Calculated properties

| Compound | Symmetry | Theory | Result |
|---|---|---|---|
| MgVO(PO4) | C2/c | DFT-r2SCAN | calculated minimum direct energy gap 0.76 eV |
| RbFeS2 | C2/c | DFT-PBE | volume per atom 27 Å³/atom |